First-principles data

TaYF8 (C2/c, no. 15)
functional: r2SCAN+rVV10
mass per unit volume: 4.70 g cm⁻³
energy above the lowest-energy combination of other phases: 39 meV atom⁻¹
E_coh per atom: 5.85 eV/atom

spinel V2CuS4, double counting: fixed, bands: r2scan, kelvin: 600
functional: r2SCAN+DMFT at 600 K with a fixed double counting, paramagnetic
DMFT spectral gap in the paramagnetic state: 0.0 eV
largest long-lived local moment along one axis in paramagnetic DMFT: 1.12 μB
largest unscreened (instantaneous) local moment along one axis within DMFT: 2.04 μB
experiment: V2CuS4 (spinel, Fd-3m): band gap 0 eV (a metal, no gap)

(11-22) Pd3CoAs2 surface (P-62m, no. 189), non-spin-polarized
functional: r2SCAN meta-GGA
surface energy σ: 1.0 J/m2

GeV3OS4 (P-1, no. 2)
functional: r2SCAN+rVV10
heat of formation: -1.3 eV/atom

VNbTe2 (P2/c, no. 13)
functional: r2SCAN+rVV10
volume per atom: 23 A^3/atom

Ca10P6O24S (P-3, no. 147)
functional: r2SCAN meta-GGA
heat of formation: -3.1 eV/atom

Be2GeON2 (Cmc21)
functional: r2SCAN meta-GGA
net magnetic moment μ: 0.0 μB per atom

AlInCo2O6 (P6_3/mcm, no. 193)
functional: r2SCAN+U
volume per atom: 10 A^3/atom

TiSiOF6 (P21/c)
functional: r2SCAN+rVV10
heat of formation: -3.5 eV/atom

Be2Sc2C2S (R-3m, no. 166)
functional: r2SCAN meta-GGA
shear modulus: 122 GPa
tensile modulus: 288 GPa

MnCu2GeO4 (Pmn2_1, no. 31)
functional: r2SCAN+U
volume per atom: 12 A^3/atom

ZrBaP2 (P4/nmm, no. 129)
functional: r2SCAN meta-GGA
net magnetic moment μ: 0.0 μB per atom

Ti9PbSi2C6 (R3m)
functional: r2SCAN meta-GGA
K0: 179 GPa

Ru3Pt3Ga (R-3m), no spin
functional: r2SCAN meta-GGA
mass per unit volume: 15.85 g cm⁻³
E_coh per atom: 5.73 eV/atom
electronic density of states at the Fermi level N(EF): 0.839 per eV per atom

Al2Ni2CoMn (P4/mmm, no. 123)
functional: r2SCAN meta-GGA
mass per unit volume: 6.65 g cm⁻³
energy above the lowest-energy combination of other phases: 69 meV atom⁻¹
E_coh per atom: 4.56 eV/atom
electronic density of states at the Fermi level N(EF): 0.38 per eV per atom

BeBrF (Pbcm, no. 57)
functional: rev-vdW-DF2
heat of formation: -2.1 eV/atom